HSE06 ΔSCF on r2SCAN+rVV10 geometries predicts that a C atom (bonded to 3 H and N; one of 6 alike) of intact adsorbed HfCp(NMe2)3 on OH-terminated m-HfO2(001) (7.6 bridging OH nm⁻²) (surface coverage 0.95 nm⁻²) (remark: its lab check passed, but had no case like this; partly dissociated, with a bond stretched by over 18%; at best metastable, as a reacted form is lower) has a C 1s binding energy (referenced to the vacuum level of the adsorbate-free surface, calibrated to one measured line) of 290.22 eV.

PBEsol ΔSCF on r2SCAN+rVV10 geometries predicts that a C atom (bonded to 3 H and C; one of 2 alike) of intact adsorbed acetylacetone (enol) on clean (101)-oriented anatase-type TiO2 surface (surface coverage 0.86 nm⁻²) has a C 1s binding energy (referenced to the vacuum level of the adsorbate-free surface, calibrated to one measured line) of 290.73 eV.

PBEsol ΔSCF on r2SCAN+rVV10 geometries gives a C atom (bonded to H and 2 C, and to 2 Co of the surface) of intact adsorbed CoCp2 on bare (0001)-oriented cobalt surface (surface coverage 1.19 nm⁻²) (remark: its lab check passed, but had no case like this; partly dissociated, with a bond stretched by over 18%; at best metastable, as a reacted form is lower) an EB(C 1s) (EF = 0, calibrated to one experimental line) of 284.64 eV.

PBEsol ΔSCF on r2SCAN+rVV10 geometries gives a C atom (in C3H10NOSn; bonded to 3 H and N; one of 2 alike) of the adsorbed product of the step O-SnMe(NMe2)2* + H2O → O-SnMe(NMe2)(OH)* + HNMe2 (earlier: SnMe(NMe2)3 binds at O-H and loses NMe2 as HNMe2) on amorphous InGaZnO4 with 6.9 OH groups/nm² (surface coverage 0.86 nm⁻²) (remark: its lab check passed, but had no case like this; one small patch, and a learned potential made the glass; the surface is metastable, as it has a lower form; the product may have lower forms) a C 1s binding energy (referenced to the vacuum level of the adsorbate-free surface, calibrated to one measured line) of 290.57 eV.

r2SCAN ΔSCF on r2SCAN+rVV10 geometries gives a C atom (bonded to H and 2 C; C-C 1.37 to 1.46 Å) of intact adsorbed Pt(MeCp)Me3 on clean, distorted cubic TaN(100) surface (surface coverage 0.65 nm⁻²) (remark: its lab check passed, but had no case like this; the thin slab distorts; the surface is metastable, as it has a lower form; partly dissociated, with a bond stretched by over 18%; the slab is probably too thin, so it may be 0.4 eV off) an EB(C 1s) (EF = 0, calibrated to one experimental line) of 284.33 eV.

PBEsol ΔSCF on r2SCAN+rVV10 geometries predicts that a C atom (in C5H5Mg; bonded to H, 2 C and Mg; one of 5 alike) of reacted MgCp2 (split into C5H5Mg (on Pd) and C5H5 (on Pd)) on bare (111)-oriented palladium surface (surface coverage 0.95 nm⁻²) (remark: its lab check passed, but had no case like this; other products may be lower; a charge-transfer final state, so the main line may lie higher) has an EB(C 1s) (EF = 0, calibrated to one experimental line) of 284.06 eV.

r2SCAN ΔSCF on r2SCAN+rVV10 geometries gives a C atom (in CO; bonded to O, and to O of the surface) of reacted Cr(CO)6 (split into C4CrO4 (on Ir), CO2 (with O from the slab, with no bond to the surface) and CO (on Ir)) on p(2×2)-O/Ir(111) (0.25 ML, fcc hollow) (surface coverage 0.98 nm⁻²) (remark: its lab check passed, but had no case like this; other products may be lower) an EB(C 1s) (EF = 0, calibrated to one experimental line) of 289.12 eV.

r2SCAN ΔSCF on r2SCAN+rVV10 geometries predicts that a C atom (in CH3; bonded to 3 H, and to Cu of the surface) of the adsorbed product of the step AlMe* → Al* + Me* (earlier: AlMe3 monomer dissociates at its bond to Me, then the fragment gives Me to the face) on bare (111)-oriented copper surface (surface coverage 1.14 nm⁻²) (remark: its lab check passed, but had no case like this; the product may have lower forms) has an EB(C 1s) (EF = 0, calibrated to one experimental line) of 282.53 eV.

r2SCAN ΔSCF on r2SCAN+rVV10 geometries gives a surface C atom (bonded to 3 C, and to C of the adsorbate; 0.2 Å above the adsorbate-free surface's top heavy atom; one of 2 alike) beside reacted AlMe2Cl (split into CH2AlCl (on C), CH3 (on C) and H (on C)) on (2×1)-reconstructed bare diamond(100) surface with unbuckled dimers (surface coverage 0.99 nm⁻²) (remark: its lab check passed, but had no case like this; other products may be lower) a C 1s binding energy (referenced to the vacuum level of the adsorbate-free surface, calibrated to one measured line) of 290.61 eV, a C 1s core-level shift with respect to the substrate line of -0.34 eV, a C 1s BE shift from the substrate line (initial-state part only) of -0.32 eV and a final-state relaxation term in BE(C 1s) − BE(substrate C 1s) of -0.02 eV.

RPBE ΔSCF on r2SCAN+rVV10 geometries gives a C atom (in a molecule with no bond to the surface; bonded to 3 H and Si; one of 3 alike) of intact adsorbed SiMe3(NEt2) on Ru(0001) surface with a monolayer of hydrogen adsorbed at fcc hollow sites (surface coverage 0.99 nm⁻²) (remark: its lab check passed, but had no case like this; at best metastable, as a reacted form is lower; the hole is probably overscreened in this small cell; a charge-transfer final state, so the main line may lie higher) an EB(C 1s) (EF = 0, calibrated to one experimental line) of 284.46 eV.

PBEsol ΔSCF on r2SCAN+rVV10 geometries predicts that a C atom (in C6H8N, which has no bond to the surface; bonded to H and 2 C; one of 5 alike) of reacted aniline (turned into C6H8N (with H from the slab, with no bond to the surface)) on GaN(0001), with OH on three in four of the top Ga atoms and H2O on the rest (coverage 0.95 per nm²) (remark: its lab check passed, but had no case like this; the slab has an unscreened polarization field; the surface is metastable, as it has a lower form; the slab's own field lowers the top's lines by roughly 0.2 eV against the substrate's; other products may be lower) has a C 1s binding energy (referenced to the vacuum level of the adsorbate-free surface, calibrated to one measured line) of 290.22 eV.

PBEsol ΔSCF on r2SCAN+rVV10 geometries gives a C atom (in C5H5Mg; bonded to H, 2 C and Mg; one of 2 alike) of reacted MgCp2 (split into C5H5Mg (on N and Si) and C5H5 (on Si)) on clean (0001) surface of β-Si3N4 (surface coverage 0.67 nm⁻²) (remark: its lab check passed, but had no case like this; the surface is metastable, as it has a lower form; other products may be lower) a C 1s binding energy (referenced to the vacuum level of the adsorbate-free surface, calibrated to one measured line) of 290.28 eV.

PBEsol ΔSCF on r2SCAN+rVV10 geometries predicts that a C atom (in C4H10AlO; bonded to 3 H and C; one of 2 alike) of the adsorbed product of the step O-H* + AlMe2(OiPr) → O-AlMe(OiPr)* + CH4 on dimerized Ge(100) (2×1) fully covered by OH/H pairs, one per dimer, with the OH groups in line along one side of the row (surface coverage 0.78 nm⁻²) (remark: its lab check passed, but had no case like this; the product may have lower forms) has a C 1s binding energy (referenced to the vacuum level of the adsorbate-free surface, calibrated to one measured line) of 289.15 eV.

r2SCAN ΔSCF on r2SCAN+rVV10 geometries gives a C atom (in a molecule with no bond to the surface; bonded to 2 C and Si) of intact adsorbed SiPh(OMe)3 on hydroxylated α-Al2O3(0001), with 15.3 bridging OH per nm² (coverage 0.73 per nm²) (remark: its lab check passed, but had no case like this) a C 1s binding energy (referenced to the vacuum level of the adsorbate-free surface, calibrated to one measured line) of 289.30 eV.

PBEsol ΔSCF on r2SCAN+rVV10 geometries predicts that a C atom (in CH3; bonded to 3 H, and to Ga of the surface) of reacted AlMe2Cl (split into CH3AlCl (on Ga and O) and CH3 (on Ga)) on clean (010) surface of β-Ga2O3 (surface coverage 0.73 nm⁻²) (remark: its lab check passed, but had no case like this; the surface is metastable, as it has a lower form; other products may be lower) has a C 1s binding energy (referenced to the vacuum level of the adsorbate-free surface, calibrated to one measured line) of 289.21 eV.

HSE06 ΔSCF on r2SCAN+rVV10 geometries gives a C atom (in C2H4; bonded to 2 H and C, and to Ge of the surface) of reacted C2H4 (inserted into a surface Ge-Si bond) on Si0.5Ge0.5(100)-(2×1) slab whose dimer atoms each carry one Cl (surface coverage 0.82 nm⁻²) (remark: one random arrangement of the alloy; other products may be lower) a C 1s binding energy (referenced to the vacuum level of the adsorbate-free surface, calibrated to one measured line) of 289.78 eV.

r2SCAN ΔSCF on r2SCAN+rVV10 geometries predicts that a C atom (in a molecule with no bond to the surface; bonded to N and 3 C) of intact adsorbed tBuNHNH2 on α-cristobalite SiO2(101) surface with 4.9 single silanol groups per nm² (surface coverage 0.61 nm⁻²) (remark: its lab check passed, but had no case like this) has a C 1s binding energy (referenced to the vacuum level of the adsorbate-free surface, calibrated to one measured line) of 292.05 eV.

r2SCAN ΔSCF on r2SCAN+rVV10 geometries predicts that a C atom (bonded to 3 H and N; one of 6 alike) of intact adsorbed SiH(NMe2)3 on bare (110)-oriented tungsten surface (surface coverage 0.88 nm⁻²) (remark: its lab check passed, but had no case like this; at best metastable, as a reacted form is lower) has an EB(C 1s) (EF = 0, calibrated to one experimental line) of 285.65 eV.

PBEsol ΔSCF on r2SCAN+rVV10 geometries predicts that a C atom (bonded to H, 2 C and Co; one of 2 alike) of intact adsorbed CoCp(CO)2 on bare (111)-oriented aluminum surface (surface coverage 0.91 nm⁻²) (remark: its lab check passed, but had no case like this; partly dissociated, with a bond stretched by over 18%) has an EB(C 1s) (EF = 0, calibrated to one experimental line) of 284.35 eV.

PBEsol ΔSCF on r2SCAN+rVV10 geometries gives a C atom (bonded to 3 H and C) of intact adsorbed EtOH on bare 4H-SiC(11-20) (surface coverage 0.93 nm⁻²) (remark: at best metastable, as a reacted form is lower) a C 1s binding energy (referenced to the vacuum level of the adsorbate-free surface, calibrated to one measured line) of 290.88 eV and a C 1s core-level shift with respect to the substrate line of 2.78 eV.

PBEsol ΔSCF on r2SCAN+rVV10 geometries predicts that a C atom (in C11H19O2; bonded to 3 H and C; one of 6 alike) of reacted 2,2,6,6-tetramethyl-3,5-heptanedione (enol) (split into C11H19O2 (on Zr) and H (on O)) on OH-terminated m-ZrO2(-111) (4.5 bridging OH nm⁻²) (surface coverage 0.56 nm⁻²) (remark: its lab check passed, but had no case like this; other products may be lower) has a C 1s binding energy (referenced to the vacuum level of the adsorbate-free surface, calibrated to one measured line) of 289.50 eV.

r2SCAN ΔSCF on r2SCAN+rVV10 geometries predicts that a C atom (in C2H6N; bonded to 3 H and N; one of 2 alike) of the adsorbed product of the step Ti(NMe2)4 → Ti(NMe2)3* + NMe2* on clean (110)-oriented GaAs surface (surface coverage 0.74 nm⁻²) (remark: its lab check passed, but had no case like this; the product may have lower forms) has a C 1s binding energy (referenced to the vacuum level of the adsorbate-free surface, calibrated to one measured line) of 290.03 eV.

HSE06 ΔSCF on r2SCAN+rVV10 geometries gives a C atom (bonded to H, N and C; one of 2 alike) of intact adsorbed pyridine on bare In0.5Ga0.5As(110) (coverage 0.69 per nm²) (remark: its lab check passed, but had no case like this; the alloy is an ordered stand-in; less sure, as electrons probably drifted into a level that the hole pulls down) a C 1s binding energy (referenced to the vacuum level of the adsorbate-free surface, calibrated to one measured line) of 291.03 eV.

PBEsol ΔSCF on r2SCAN+rVV10 geometries predicts that a C atom (bonded to 3 H and C; one of 6 alike) of intact adsorbed Mo(NtBu)2(NMe2)2 on bare (110)-oriented molybdenum surface (surface coverage 0.65 nm⁻²) (remark: its lab check passed, but had no case like this; at best metastable, as a reacted form is lower) has an EB(C 1s) (EF = 0, calibrated to one experimental line) of 284.64 eV.

HSE06 ΔSCF on r2SCAN+rVV10 geometries gives a C atom (in CHO2; bonded to H and 2 O) of reacted HCOOH (split into CHO2 (on Sn) and H (on O)) on bare SnO2 rutile (110) surface (surface coverage 0.78 nm⁻²) (remark: its lab check passed, but had no case like this; other products may be lower; less sure, as electrons probably drifted into a level that the hole pulls down) a C 1s binding energy (referenced to the vacuum level of the adsorbate-free surface, calibrated to one measured line) of 295.69 eV.

RPBE ΔSCF on r2SCAN+rVV10 geometries gives a C atom (bonded to H and 2 C; one of 3 alike) of intact adsorbed MgCp2 on clean (100)-oriented TiN surface (surface coverage 0.86 nm⁻²) (remark: its lab check passed, but had no case like this; partly dissociated, with a bond stretched by over 18%) an EB(C 1s) (EF = 0, calibrated to one experimental line) of 284.71 eV.

r2SCAN ΔSCF on r2SCAN+rVV10 geometries predicts that a C atom (bonded to 3 H and Si; one of 3 alike) of intact adsorbed SiMe3Cl on clean h-La2O3(0001) surface (surface coverage 0.83 nm⁻²) (remark: its lab check passed, but had no case like this; at best metastable, as a reacted form is lower; a little less sure, as it converged slowly) has a C 1s binding energy (referenced to the vacuum level of the adsorbate-free surface, calibrated to one measured line) of 289.35 eV.

PBEsol ΔSCF on r2SCAN+rVV10 geometries predicts that a C atom (in CHO2; bonded to H and 2 O) of reacted HCOOH (split into CHO2 (on Y) and H (on O)) on hydroxylated bixbyite Y2O3(111), with 3.1 bridging OH per nm² (coverage 0.52 per nm²) (remark: its lab check passed, but had no case like this; other products may be lower; less sure, as electrons probably drifted into a level that the hole pulls down) has a C 1s binding energy (referenced to the vacuum level of the adsorbate-free surface, calibrated to one measured line) of 292.49 eV.

PBEsol ΔSCF on r2SCAN+rVV10 geometries predicts that a C atom (in C2H7InNO; bonded to 3 H and N; one of 2 alike) of the adsorbed product of the step O-In(NMe2)2* + H2O → O-In(NMe2)(OH)* + HNMe2 (earlier: In(NMe2)3 monomer binds at O-H and loses NMe2 as HNMe2) on hydroxylated wurtzite ZnO(0001), with 5.6 bridging OH per nm² (coverage 0.92 per nm²) (remark: its lab check passed, but had no case like this; the slab has an unscreened polarization field; the slab's own field lowers the top's lines by roughly 0.2 eV against the substrate's; the product may have lower forms) has a C 1s binding energy (referenced to the vacuum level of the adsorbate-free surface, calibrated to one measured line) of 288.77 eV.

PBEsol ΔSCF on r2SCAN+rVV10 geometries gives a C atom (in C6H18N3Ti; bonded to 3 H and N; C-N 1.46 Å) of the adsorbed product of the step Ti(NMe2)4 → Ti(NMe2)3* + NMe2* on clean (10-10)-oriented AlN surface (surface coverage 1.08 nm⁻²) (remark: its lab check passed, but had no case like this; the product may have lower forms) a C 1s binding energy (referenced to the vacuum level of the adsorbate-free surface, calibrated to one measured line) of 290.24 eV.